Computed values

With PBE0+D3(BJ), we obtain for beta-magnesium hydride (Pa$\bar{3}$, No. 205) a computed direct gap E$_{g}$,dir of 5.238 eV.